Simulation summary

Calculations on SSe3Si4Zr4 (space group I4mm) with HSE06 yield a calculated band gap of 0.00 eV.
Calculations on B2MoTi2 (space group P4/mbm) with PBEsol yield a calculated band gap of 0.00 eV.
Calculations on Ga3Mg2SiY6 (space group I4mm) with HSE12+SOC yield a calculated band gap of 0.00 eV.
Calculations on Cu2Ga3 (space group P-3m1) (uniaxial strain ∥ [0001]: +2.25%, transverse dimensions constant) with r²SCAN yield a calculated band gap of 0.00 eV.
Calculations on MgNaAgSnS4 (space group I-4) (+2.4% uniaxial strain along [001]) with HSE06 yield a calculated band gap of 2.61 eV.
With revTPSS, we obtain for Al6AsP3Sb2 (space group P3m1) (-0.5% axial strain in the [0001] direction) a calculated band gap of 0.27 eV.
Calculations on AlAs3GaIn2Sb (space group Cm) with PBEsol (remark: doubtful: the gap is so narrow that the bands may be crossed or inverted) yield a calculated band gap of 0.09 eV.
With HSE06, we obtain for ZrGeO4 (zirconium germanate) (space group I-4m2) a calculated band gap of 4.80 eV.